DFT results

- Cs2MoOCl5 (I4mm): HSE12s largest spin moment on one atom 0.507 μB
- AlGaSb2 (I-42d, tetragonal), (110) surface, 17.4 Å thick layer: DFT-LDA electron affinity 4.18 eV
- ZnCu2GeTe4 (I-42m, tetragonal), As_Cu defect, substitution level 1/8: HSE06 hybrid DFT theoretical gap between filled and empty levels 0.000 eV
- In4SrBaP4 (P2/m, monoclinic): r2SCAN meta-GGA bulk modulus 55 GPa
- NaF3 (R-3m, rhombohedral), O_F defect (4-fold site), substitution level 1/24: GGA-PBEsol net spin moment of the cell 1 μB, largest spin moment on one atom 0.528 μB
- In4ScY2La (R-3m, rhombohedral), (10-10) surface, 7.6 Å thick layer: r2SCAN meta-GGA density of states within about 0.2 eV of the Fermi level 0.630 states/eV per atom
- AlInAsSb (Pmn21, orthorhombic), (110) surface, 15.0 Å thick layer: SCAN ionization potential 5.09 eV
- Cu4Ag3 (P1, triclinic), V_Ag^0 defect (next to 5 Ag and 7 Cu), supercell of 35 atoms, under copper-rich conditions: MACE-MPA-0 (machine-learned potential) formation energy 1.08 eV
- Ba2As3P3 (Cm, monoclinic): GGA-PBEsol bulk modulus 43 GPa
- Li2O (P42/mnm), (101) surface, 10.0 Å film: optB88-vdW electron affinity 0.93 eV
- SrO2 (C2/c, monoclinic), (010) surface, 7.6 Å thick layer: r2SCAN meta-GGA electron affinity 1.11 eV
- CaBa2F6 (Immm, orthorhombic), (010) surface, 11.9 Å thick layer: r2SCAN meta-GGA surface energy 1.32 J/m2
- Ta3NbO10 (Cm): LAK theoretical widest gap near the Fermi level 2.557 eV, theoretical gap between filled and empty levels 2.557 eV
- In3Pt2, (0001) thin film, ca. 11 Å thick, outermost indium exchanged for zinc: HSE06 hybrid DFT density of states within about 0.2 eV of the Fermi level 0.305 states/eV per atom
- Al2GaInN4 (C2/m, monoclinic), V_N^0 defect (next to 3 Al, 2 Ga and 1 In), 32-atom simulation cell, with respect to the elemental phases: SCAN+rVV10 (remark: doubtful: it includes the strain energy of another functional's geometry) formation energy 3.86 eV
- Pt14CrNb (P-1, triclinic): MACE-MPA-0 (machine-learned potential) volume 15.6 Å³/atom
- In6PAs2Sb3 (P3m1, trigonal), S_P defect, substitution level 1/4: r2SCAN meta-GGA substitution energy -0.29 eV
- SnSc2MgO6 (P-3m1, trigonal): GGA-PBEsol (remark: doubtful) static dielectric constant 14.3
- Ga2In2P3As, (11-20) thin film, ~10 Å thick, indexed on the ordered crystal's axes, outermost As replaced by Sb: GGA-PBEsol mean distance to the nearest neighbour 2.430 Å, height between the outermost atoms 9.504 Å, distance from a replaced site to the nearest atom of the rest of the film 2.611 Å
- AlZn2Au2, (010) thin film, ~14 Å thick, indexed on the ordered crystal's axes, outermost Au replaced by Cu: WC (remark: doubtful: the cells may differ in a second way, such as a distortion that only some of them made, so their differences needn't come from the stated change) density of states within about 0.2 eV of the Fermi level 0.308 states/eV per atom
- CuLi3Cl4 (R3m, rhombohedral), (11-20) surface, 3.8 Å thick layer: HLE16 electron affinity 2.75 eV
- BiIn2Ni2 (P3m1, trigonal), Si_Bi defect, substitution level 1/6: r2SCAN meta-GGA (remark: doubtful) substitution energy -0.74 eV
- Ga2InP2Sb (Cm, monoclinic): PET-OMAD-S (machine-learned potential) bulk modulus 62 GPa
- Ti7Sn4 (R-3m), (10-11) surface, 4.8 Å film: r2SCAN meta-GGA density of states within about 0.2 eV of the Fermi level 0.869 states/eV per atom
- BiAgMg (F-43m, cubic), (110) surface, 16.4 Å thick layer: HSEsol theoretical band gap 0.00 eV
- Ta3V (Fm-3m), (110) surface, 9.1 Å film: DFT-LDA density of states within about 0.2 eV of the Fermi level 1.352 states/eV per atom
- Na6TeSeH2 (Fm-3m, cubic): HSE06 hybrid DFT volume 19.8 Å³/atom
- inverse perovskite SnCa3O, Br_O defect, substitution level 1/8: TM (remark: doubtful: it includes the strain energy of another functional's geometry) substitution energy 5.11 eV
- Au3Hf2 (P4/nmm, tetragonal), (101) surface, 10.2 Å thick layer: r2SCAN meta-GGA density of states within about 0.2 eV of the Fermi level 0.561 states/eV per atom
- GaIn5P4Sb2 (Cm, monoclinic): r2SCAN meta-GGA mean distance from Ga to its 4 nearest neighbours 2.490 Å, mean distance from In to its 4 nearest neighbours 2.649 Å
- Bi3AsSe3 (P21/m, monoclinic), (010) surface, 8.4 Å thick layer: DFT-LDA (remark: doubtful: it includes the strain energy of another functional's geometry) surface energy 0.51 J/m2
- Sr6SeTe5 (C2/m, monoclinic), (010) surface, 20.8 Å thick layer: r2SCAN+SOC (remark: doubtful: it includes the strain energy of another functional's geometry) surface energy 0.63 J/m2